We ran r2SCAN on the Si–H complex (Si$_{\mathrm{La}}$–H$_{\mathrm{i}}$) in A-La$_{2}$O$_{3}$ (charge -2, C1 symmetry, local vibrational mode: the 5th highest of 5, mainly a stretch of O-Si) (remark: the structure may be metastable in r2SCAN) and found that its fraction of the mode's kinetic energy on one O atom 1.72 Å from the defect Si atom is 0.54, its fractional contribution of the defect's silicon atom to the kinetic energy of the mode is 0.37 and its tilt of the defect Si atom's oscillation direction away from the c-axis is 63 degrees.